At the rev-vdW-DF2 level, the dissociation of adsorbed SiCl4 into adsorbed SiCl3 and Cl on CO-precovered Co/Si-terminated CoSi(100) (3.4 CO/nm²) (1.17 nm² surface supercell) (remark: DFT didn't follow the whole path) shows a d(Si–Cl) at the transition state for the bond being cleaved of 2.18 Å, a magnitude of the TS imaginary frequency with the slab atoms held fixed of 109 cm^-1, a net QTAIM charge on the adsorbate in the transition state of -0.17 e and a change in forward activation energy on including zero-point energy of -0.03 eV.